δ-Pd2Al3 (P-3m1), -1% biaxial strain in the (11-20) plane; HSE06; lowest optical phonon at the zone centre (negative if imaginary): 149.2 cm⁻¹
NbVFe intermetallic (Imma); PBEsol; lowest optical phonon at the zone centre (negative if imaginary): 111.5 cm⁻¹
zinc beryllium selenide ZnBeSe2 (I-42d); r²SCAN; lowest optical phonon at the zone centre (negative if imaginary): 90.42 cm⁻¹; mean electronic relative permittivity: 5.997; long-wavelength refractive index (mean over directions): 2.449; birefringence (extraordinary less ordinary index): -0.032
stannite CZGeSe (I-42m), -3.6% uniaxial strain along [100]; LDA; lowest optical phonon at the zone centre (negative if imaginary): 60.29 cm⁻¹
PtPd5 intermetallic (P-6m2); PET-OMat-S (machine-learned potential); lowest optical phonon at the zone centre (negative if imaginary): 29.92 cm⁻¹
magnesium cadmium zinc sulfide Mg2CdZnS4 (R3m); r²SCAN; lowest optical phonon at the zone centre (negative if imaginary): 69.25 cm⁻¹; mean lattice thermal conductivity at 300 K: 1.397 W/(m K); lattice thermal conductivity across the c axis at 300 K: 1.520 W/(m K); mean lattice thermal conductivity at 300 K with a single isotope of each element: 1.402 W/(m K)
TiCu2Ga (P4/mmm); HSEsol (remark: doubtful: it relaxed to a cell whose proportions differ from the given one's by over 8%); lowest optical phonon at the zone centre (negative if imaginary): 116.6 cm⁻¹
NiAs-type baria, -3% biaxial strain in the (11-20) plane, other dimensions held; PBEsol; lowest optical phonon at the zone centre (negative if imaginary): 93.30 cm⁻¹
TaRhCo4 (F-43m); r²SCAN; lowest optical phonon at the zone centre (negative if imaginary): 110.0 cm⁻¹
Ti3In3Al2 intermetallic (P-62m); PBEsol; lowest optical phonon at the zone centre (negative if imaginary): 76.84 cm⁻¹
Lu7InO12 (Pm); PBEsol; lowest optical phonon at the zone centre (negative if imaginary): -39.96 cm⁻¹; mean electronic relative permittivity: 5.140; long-wavelength refractive index (mean over directions): 2.267
Si3CGe2 (I-4m2), -3.6% uniaxial strain along [110], other dimensions held; PBEsol; lowest optical phonon at the zone centre (negative if imaginary): 73.03 cm⁻¹